Simulation summary

Task: estimate the r²SCAN result for tetragonal Cu4 Sc1 Ti2 (No. 139) (remark: metallic, and in good metals electrons carry most of the heat).
Answer: ratio of bulk modulus to shear modulus 2.31, P-wave velocity V_P 5.64 km s⁻¹, S-wave velocity V_S 2.96 km s⁻¹, average elastic wave velocity v_m 3.31 km s⁻¹, Debye temperature θ_D 405 K and minimum lattice thermal conductivity 1.1 W m-1 K-1

Task: estimate the r²SCAN result for Na2S (P63/mmc).
Answer: ratio of bulk modulus to shear modulus 2.84, P-wave velocity V_P 4.64 km s⁻¹, S-wave velocity V_S 2.27 km s⁻¹, average elastic wave velocity v_m 2.55 km s⁻¹, Debye temperature θ_D 280 K and minimum lattice thermal conductivity 0.69 W m-1 K-1

Task: estimate the r²SCAN+rVV10 result for triclinic C8H18O12U (No. 2).
Answer: ratio of bulk modulus to shear modulus 1.90, P-wave velocity V_P 3.37 km s⁻¹, S-wave velocity V_S 1.87 km s⁻¹, average elastic wave velocity v_m 2.09 km s⁻¹, Debye temperature θ_D 296 K and minimum lattice thermal conductivity 0.90 W m-1 K-1

Q: What does r²SCAN give for rhombohedral C3 Hf5 In2 (No. 166) (remark: metallic, and in good metals electrons carry most of the heat)?
A: The ratio of bulk modulus to shear modulus is 1.36, the P-wave velocity V_P is 5.08 km s⁻¹, the S-wave velocity V_S is 3.10 km s⁻¹, the average elastic wave velocity v_m is 3.42 km s⁻¹, the Debye temperature θ_D is 400 K and the minimum lattice thermal conductivity is 0.97 W m-1 K-1.

Task: estimate the r²SCAN result for orthorhombic Pt1 Rh1 Sn4 Sr2 (No. 38) (remark: metallic, and in good metals electrons carry most of the heat).
Answer: ratio of bulk modulus to shear modulus 2.17, P-wave velocity V_P 3.55 km s⁻¹, S-wave velocity V_S 1.90 km s⁻¹, average elastic wave velocity v_m 2.12 km s⁻¹, Debye temperature θ_D 216 K and minimum lattice thermal conductivity 0.48 W m-1 K-1

Q: What does r²SCAN+U give for double perovskite Ca2FeOsO6?
A: The ratio of bulk modulus to shear modulus is 2.12, the P-wave velocity V_P is 6.89 km s⁻¹, the S-wave velocity V_S is 3.71 km s⁻¹, the average elastic wave velocity v_m is 4.14 km s⁻¹, the Debye temperature θ_D is 548 K and the minimum lattice thermal conductivity is 1.6 W m-1 K-1.

Task: estimate the r²SCAN result for tetragonal Al1 Ba1 F1 O4 Sr2 (No. 140).
Answer: ratio of bulk modulus to shear modulus 1.62, P-wave velocity V_P 5.87 km s⁻¹, S-wave velocity V_S 3.41 km s⁻¹, average elastic wave velocity v_m 3.79 km s⁻¹, Debye temperature θ_D 459 K and minimum lattice thermal conductivity 1.2 W m-1 K-1

Q: What does r²SCAN give for cubic Ca3 In2 O12 Si3 (No. 230)?
A: The ratio of bulk modulus to shear modulus is 2.01, the P-wave velocity V_P is 7.32 km s⁻¹, the S-wave velocity V_S is 4.00 km s⁻¹, the average elastic wave velocity v_m is 4.46 km s⁻¹, the Debye temperature θ_D is 585 K and the minimum lattice thermal conductivity is 1.7 W m-1 K-1.

Task: estimate the r²SCAN result for tetragonal Hf1 Rh1 Ru1 Sc1 (No. 99) (remark: metallic, and in good metals electrons carry most of the heat).
Answer: ratio of bulk modulus to shear modulus 2.20, P-wave velocity V_P 5.13 km s⁻¹, S-wave velocity V_S 2.73 km s⁻¹, average elastic wave velocity v_m 3.05 km s⁻¹, Debye temperature θ_D 355 K and minimum lattice thermal conductivity 0.90 W m-1 K-1

Q: What does r²SCAN give for orthorhombic Ca5 N2 Sn3 Sr2 (No. 65) (remark: metallic, and in good metals electrons carry most of the heat)?
A: The ratio of bulk modulus to shear modulus is 1.28, the P-wave velocity V_P is 4.81 km s⁻¹, the S-wave velocity V_S is 2.97 km s⁻¹, the average elastic wave velocity v_m is 3.28 km s⁻¹, the Debye temperature θ_D is 331 K and the minimum lattice thermal conductivity is 0.69 W m-1 K-1.

Task: estimate the r²SCAN result for hexagonal Al1 In1 N2 V4 (No. 187) (remark: metallic, and in good metals electrons carry most of the heat).
Answer: ratio of bulk modulus to shear modulus 1.42, P-wave velocity V_P 7.07 km s⁻¹, S-wave velocity V_S 4.26 km s⁻¹, average elastic wave velocity v_m 4.71 km s⁻¹, Debye temperature θ_D 605 K and minimum lattice thermal conductivity 1.6 W m-1 K-1

Q: What does r²SCAN+rVV10 give for cubic Ca3 La1 Sb3 (No. 198)?
A: The ratio of bulk modulus to shear modulus is 1.65, the P-wave velocity V_P is 4.18 km s⁻¹, the S-wave velocity V_S is 2.42 km s⁻¹, the average elastic wave velocity v_m is 2.69 km s⁻¹, the Debye temperature θ_D is 255 K and the minimum lattice thermal conductivity is 0.51 W m-1 K-1.

Task: estimate the r²SCAN+rVV10 result for trigonal SbI3.
Answer: ratio of bulk modulus to shear modulus 1.69, P-wave velocity V_P 2.15 km s⁻¹, S-wave velocity V_S 1.23 km s⁻¹, average elastic wave velocity v_m 1.37 km s⁻¹, Debye temperature θ_D 118 K and minimum lattice thermal conductivity 0.22 W m-1 K-1

Q: What does r²SCAN give for AuSnSe2 (R-3m) (remark: metallic, and in good metals electrons carry most of the heat)?
A: The ratio of bulk modulus to shear modulus is 3.24, the P-wave velocity V_P is 3.55 km s⁻¹, the S-wave velocity V_S is 1.66 km s⁻¹, the average elastic wave velocity v_m is 1.87 km s⁻¹, the Debye temperature θ_D is 196 K and the minimum lattice thermal conductivity is 0.48 W m-1 K-1.

Task: estimate the r²SCAN result for tetragonal Co2 Ru1 Sc3 (No. 123) (remark: metallic, and in good metals electrons carry most of the heat).
Answer: ratio of bulk modulus to shear modulus 1.75, P-wave velocity V_P 5.65 km s⁻¹, S-wave velocity V_S 3.22 km s⁻¹, average elastic wave velocity v_m 3.58 km s⁻¹, Debye temperature θ_D 425 K and minimum lattice thermal conductivity 1.1 W m-1 K-1

Q: What does r²SCAN+rVV10 give for triclinic C6H8F5NS (No. 2)?
A: The ratio of bulk modulus to shear modulus is 2.45, the P-wave velocity V_P is 3.45 km s⁻¹, the S-wave velocity V_S is 1.78 km s⁻¹, the average elastic wave velocity v_m is 1.99 km s⁻¹, the Debye temperature θ_D is 277 K and the minimum lattice thermal conductivity is 0.85 W m-1 K-1.